First-principles data

Compound; Space group; Case; Theory; Remark; Result
Th3P4-type La3Te4; -; structure optimized with r2SCAN; LAK + Boltzmann transport with a constant relaxation time; "the same calculation in r2SCAN missed its lab check on Hall coefficients for a constant mean free path; without dispersion, so weakly bound layers or chains may lie too far apart"; ordinary weak-field Hall coefficient at 295 K (negative if electron-like) -15.9 ×10⁻¹⁰ m³/C
the reaction SiFCH3* → CH3* + SiF* on Si-terminated tetragonal WSi2(112); -; -; harmonic transition-state theory on optB88-vdW//rev-vdW-DF2; "the same calculation in rev-vdW-DF2 missed its lab check on barriers; the surface itself rearranges"; log10 of the backward rate constant in s⁻¹ (300 °C, per site at unit coverages) 1.0
wurtzite-phase ZnO(0001) ALD starting surface with 5.6 bridging hydroxyls (OH) per nm²; -; reaction OH* + MeSO3H → O3SMe* + H2O (surface group's replacement), surface cell area 1.08 nm²; HSE06-D3(BJ)//r2SCAN+rVV10; "not checked against measurements; the polar slab has an unscreened field; the product isn't quite the equation's"; "reaction energy (from the separated reactants to the separated products) -1.87 eV; reaction energy (from the separated reactants to the adsorbed products, before desorption) -3.08 eV; desorption energy of the gaseous product 1.20 eV"
wurtzite GaN; P63mc; B on Ga's site next to interstitial N, charge 0, spin 1/2, about Cs symmetry, nucleus: Ga with 4 N at 1.91 to 2.01 Å, 2.41 Å from the atom with the most spin, mean of 2 alike; r2SCAN on HSE06 geometries; "the isotropic part lacks core polarization; in a test radical the isotropic part was over 25% off the all-electron value"; "isotropic ⁶⁹Ga hyperfine coupling a 73.0 MHz; axial ⁶⁹Ga hyperfine coupling b (A∥ = a + 2b) 8.20 MHz"
a-SiO2 surface with OH coverage of 4.1 nm⁻²; -; "etch step (*O)Si(OH)3 + H2O(g) → *OH + Si(OH)4(g) (H2O breaking the last Si-O back bond, with a neighbouring group of the surface as the proton's relay; once the site has reacted with 2 H2O), initial d(Si-O) = 1.62, 1.63, 1.63, 1.63 Å at the reacting Si, 1.63 Å bond broken, cell area 1.45 nm²"; HSE06-D3(BJ)//r2SCAN+rVV10 with a ωB97M-V cluster correction; "not checked against measurements; one patch of a glass that a learned potential made; one site of one small amorphous model; the surface is metastable, as it has a lower form"; "adsorption energy before reaction (negative if bound) -0.69 eV; reaction energy (from the separated reactants to the separated products) 0.81 eV; reaction energy (from the separated reactants to the adsorbed products, before desorption) -0.12 eV; desorption energy of the gaseous product 0.93 eV"
one Cu atom on free-standing pristine monolayer 1T-HfSe2; -; -; RPBE on r2SCAN+rVV10 geometries; "not checked against measurements; may not be converged"; barrier to pass through the sheet from where it lands 1.90 eV
tetragonal (P42/nmc) Hf0.5Zr0.5O2 with Mg on 3.12% of the cation sites and compensating vacancies on 1.56% of the O sites; -; clamped to the polar phase's (001) plane at -2% biaxial strain, in its own lowest orientation, one quasi-random Zr16Hf15MgO63 cell; r2SCAN+rVV10; not checked against measurements; "shortest edge of the pseudocubic cell 4.937 Å; middle edge of the pseudocubic cell 5.137 Å; longest edge of the pseudocubic cell 5.193 Å"
bare Cu(111) surface versus a methylated amorphous SiO2 surface used to model SiOCH, with 2.8 Si-CH3 and 1.4 OH per nm²; -; "initial uptake of RuO4 after the inhibitor acetylacetone (enol) (100 Pa; a layer with a one-molecule gap in each cell wherever it stays), under 10 Pa of precursor"; transition-state theory on optB88-vdW//r2SCAN+rVV10 (no better than guessing on published processes); "r2SCAN+rVV10 missed its lab check on sticking probabilities; first steps on ideal surfaces, not a film's selectivity; one patch of a glass that a learned potential made; the slab may have a lower form; this approach missed its lab check on selectivity; uptake on Cu(111) may be too high; uptake on SiOCH may be too low"; "log10 of the uptake rate on Cu(111) over that on SiOCH (150 °C) 12.0; log10 of the uptake rate on Cu(111) over that on SiOCH (250 °C) 10.5; log10 of the uptake rate on Cu(111) over that on SiOCH (350 °C) 9.5"
amorphous indium gallium oxide with an atomic In:Ga ratio of 1:1; -; "11 non-hydroxyl O atoms (those within 4 Å of the defect) at interstitial H (charge +1; as a hydroxyl; nearest metals Ga at 2.4 Å, In at 2.7 Å, Ga at 3.0 Å, Ga at 3.0 Å and In at 3.1 Å)"; DFT-r2SCAN; "not checked against measurements; a learned potential made the glass; without the cell's charged background, about 0.2 eV higher per unit of positive charge"; mean initial-state O 1s binding-energy shift (relative to the same atoms without the defect) 0.14 eV
Re_Mo with an adjacent S vacancy in freestanding single-layer 2H-MoS2; -; -; DFT-HSE06; such sites, shapes and spins missed their lab check; "net spin moment (charge +1) 0.0 μB; distance from the Re atom to its nearest neighbour, S (charge +1) 2.33 Å; Bader charge of the Re atom (charge +1) 0.80 e; net spin moment (charge 0) 1 μB; distance from the Re atom to its nearest neighbour, S (charge 0) 2.33 Å; Bader charge of the Re atom (charge 0) 0.83 e"
Ti-substituted Pca2₁ HfO2, 6.25% of cation sites; -; Hf30Ti2O64 SQS supercell, one configuration, matched to the polar phase's (111) plane at +1% biaxial strain, own lowest-energy orientation; r2SCAN+rVV10; -; "effective coordination number of Ti 5.7; mean bond length of Ti 2.006 Å; effective coordination number of Hf 6.7; mean bond length of Hf 2.133 Å; effective coordination number of O 3.4; mean bond length of O 2.123 Å"
β-Si3N4; P63/m; interstitial C, charge +1, spin 1/2, about C1 symmetry, nucleus: Si with 4 N at 1.70 to 1.73 Å, 2.54 Å from the atom with the most spin; PBEsol on HSE06 geometries; -; net spin on the atom (in its Voronoi cell) 0.024 electrons
clean (111) surface of iridium; -; "C atom (in C14H17Ru; bonded to 2 H and C, and to Ir of the surface) of the adsorbed product of the step Ru(EtCp)2 → C14H17Ru* + H* (Ru(EtCp)2 dissociates at a C-H bond of an ethyl's CH3), coverage 0.98 × 10¹⁴ cm⁻²"; RPBE ΔSCF on r2SCAN+rVV10 geometries; "not checked against measurements; the product may have lower forms"; core-level C 1s binding-energy shift (relative to C bonded to 2 H and 2 C in gaseous Ru(EtCp)2, after adding the adsorbate-free surface's work function) -1.81 eV
gaseous ZnC10H22N4, the monomer of Zn2(C5H11N2)4 (C5H11N2 has SMILES C=C(C)[N-]N(C)C); -; from the crystal with space group P21, 2 formula units per primitive cell; rev-vdW-DF2; -; dipole moment 1.41 D
wurtzite-structure AlN containing 16.7 at.% zinc and 16.7 at.% zirconium relative to total cations; -; zero stress, one Al32Zn8Zr8N48 special quasirandom structure (SQS); r2SCAN+rVV10; -; "mean Bader charge of Al 2.49 e; mean Bader charge of Zn 1.09 e; mean Bader charge of Zr 2.29 e; mean Bader charge of N -2.23 e"
saturated AlN(10-10) with one Al–NH2 bond per topmost Al and one N–H bond per topmost N; -; "band of the bend of NH bonded to Al and Mo (mixed with the antisymmetric Mo-O stretch of O bonded to Mo; one mode per cell) at the reacting site after the step N-H* + MoO2Cl2 → N-MoO2Cl* + HCl, 0.9 nm² supercell"; rev-vdW-DF2; the product may have lower forms; harmonic wavenumber 994 cm-1
germanium; -; N_Ge–Si_Ge complex, at the measured lattice, charge +1, C3v symmetry, local vibrational mode: the 2nd highest of 4, shared by the defect's N and Si, 2-fold degenerate; DFT-HSE06; -; harmonic wavenumber (64-site cell, one k-point) 415 cm-1
NbNiB; Cmcm, #63; after r2SCAN structural relaxation, unit cell with c < a < b; DFT-r2SCAN; -; "ballistic conductance per area (across the (001) plane) 0.510 ×10¹⁵ S/m²; ballistic conductance per area (across the (100) plane) 0.554 ×10¹⁵ S/m²; ballistic conductance per area (across the (010) plane) 0.291 ×10¹⁵ S/m²; ballistic conductance per area (across the (110) plane) 0.547 ×10¹⁵ S/m²; ballistic conductance per area (across the (101) plane) 0.527 ×10¹⁵ S/m²; ballistic conductance per area (across the (011) plane) 0.500 ×10¹⁵ S/m²"
a free-standing (111) film of 5 cation layers cut from non-polar orthorhombic (Pbcn) ZrO2; -; indexed on a 5.0 × 5.6 × 5.2 Å cell, with 1 HF taken up on each face per 48 Å² cell; r2SCAN+rVV10; "not checked against measurements; the Pbcn crystal isn't quite a minimum; it may have no barrier to the lower form; only metastable"; "spacing between cation layers 1 and 2 (counted from the surface, mean of both faces) 3.045 Å; spacing between cation layers 2 and 3 (counted from the surface, mean of both faces) 3.061 Å"
surface reaction HCOO_ads → HCO_ads + O_ads on single-crystal Rh(211); -; -; r2SCAN+rVV10//rev-vdW-DF2; "the same calculation in rev-vdW-DF2 missed its lab check; the slab's lower magnetic state isn't used"; activation barrier from the adsorbed reactant 1.51 eV
rutile TiO2 codoped with 1 Mg_Ti and 2 F_O per 16 f.u.; -; most stable configuration found, fully relaxed, C2/m symmetry, ideal rutile axes, a ≤ b; PBEsol on r2SCAN+rVV10 geometries; not checked against measurements; "mean Born effective charge of Ti along a 5.91 e; mean Born effective charge of Ti along b 5.91 e; mean Born effective charge of Ti along c 7.37 e; mean Born effective charge of Mg along a 2.52 e; mean Born effective charge of Mg along b 2.52 e; mean Born effective charge of Mg along c 2.53 e"
interstitial N2 molecule in InGaZnO4 (amorphous); -; q = 0, uncoordinated N2 molecule, no metal bonded to either N; DFT-r2SCAN; a learned potential made the glass; "N-N bond length 1.093 Å; highest harmonic wavenumber of the defect's atoms, with the host held 2400 cm-1; mean Bader charge of that N -0.03 e"
interstitial O in amorphous In-Ga-Zn oxide (In:Ga:Zn = 4:1:1); -; at a site where it rests at charge 0 as a peroxide ion, with O bonded to Ga at 1.89 Å, In at 2.26 Å, and O bonded to Zn at 1.98 Å, In at 2.21 Å, Ga at 2.21 Å, Fermi level at the conduction band minimum, against ½O2; DD-PBE0; "a learned potential made the glass; not checked against measurements, and a related check on crystals missed; one site in one model"; formation energy (charge 0) 1.21 eV
OSG (SiCOH) with one methyl group per Si atom (modeled as Si22C22O33H66); -; reaction Si-CH3 + HCl → Si-Cl + CH4 of one molecule with one Si-CH3 bond, scissile bond of 1.85 Å chosen to give a low-energy transition structure, attacked Si center bearing 2 O and 2 C, departing C bearing 3 H and 1 Si, angled 111°, 111° and 113° from that bond; r2SCAN on r2SCAN+rVV10 geometries; "the same calculation in r2SCAN+rVV10 missed its lab check on reaction energies; the glass is a bond-switching model"; reaction energy (from the free gas and the empty glass, with the by-product removed to the gas, negative if favourable) -1.17 eV